r²SCAN run on (103)-oriented tetragonal Nd1 Ni2 Sb2 surface in I4/mmm, no spin finished: vacuum work function = 3.98 eV
r²SCAN run on (10-13)-oriented hexagonal Hg2 Th1 surface in P63/mmc finished: vacuum work function = 3.50 eV
r²SCAN run on (102)-oriented tetragonal Ag1 Mg2 Pd1 surface in P4/mmm finished: vacuum work function = 4.06 eV
r²SCAN run on (201)-oriented tetragonal Pt4 Ta11 surface in P42/mnm finished: vacuum work function = 4.06 eV
r²SCAN run on (10-10)-oriented hexagonal C1 Cr2 Ga1 surface in P63/mmc finished: vacuum work function = 4.50 eV
r2SCAN+rVV10 run on SrMg in Pm-3m, (110) surface finished: vacuum work function = 2.91 eV
r²SCAN run on (11-2)-oriented triclinic Mo13 V2 surface in P-1 finished: vacuum work function = 4.54 eV
r²SCAN run on (112)-oriented tetragonal As1 Pd5 Tl1 surface in P4/mmm finished: vacuum work function = 4.67 eV
r²SCAN run on (114)-oriented orthorhombic Co2 Y2 Zr1 surface in Immm finished: vacuum work function = 3.17 eV
r²SCAN run on (100)-oriented monoclinic Bi1 Sc6 Se3 surface in P21/m finished: vacuum work function = 3.24 eV
r²SCAN run on (10-10)-oriented hexagonal C1 Ta1 V2 surface in P63/mmc finished: vacuum work function = 4.56 eV
r²SCAN run on Mg4Ag2Ga5 in P2/m, (10-2) surface finished: vacuum work function = 4.26 eV
r2SCAN+rVV10 run on antiperovskite La3InN in Pm-3m, (110) surface finished: vacuum work function = 2.35 eV
r²SCAN run on (102)-oriented tetragonal Mg1 Rh2 Ta1 surface in P4/mmm finished: vacuum work function = 4.52 eV
r²SCAN run on (116)-oriented tetragonal Ca1 Ni2 P2 surface in I4/mmm, no spin finished: vacuum work function = 3.60 eV
r²SCAN run on (10-12)-oriented hexagonal B1 Hf2 Pb1 surface in P63/mmc finished: vacuum work function = 3.42 eV
r²SCAN run on BaGaGe in P63/mmc, (11-28) surface finished: vacuum work function = 3.09 eV
r²SCAN run on Ta2Be3Al in P63/mmc, (11-20) surface finished: vacuum work function = 4.73 eV
r²SCAN run on (20-1)-oriented monoclinic Ca1 Rh3 surface in C2/m finished: vacuum work function = 3.06 eV
r²SCAN run on (001)-oriented orthorhombic Nb1 Pd3 Ta2 surface in Pmma finished: vacuum work function = 4.62 eV
r²SCAN run on CsCl-type LaIn in Pm-3m, (321) surface finished: vacuum work function = 3.08 eV
r²SCAN run on (31-1)-oriented monoclinic C3 V2 Zr2 surface in C2/m finished: vacuum work function = 3.84 eV
r2SCAN+rVV10 run on (001)-oriented monoclinic Ba1 Sb2 surface in P21/m finished: vacuum work function = 3.35 eV
RPBE run on maslovite (BiPtTe), (100) facet finished: vacuum work function = 4.21 eV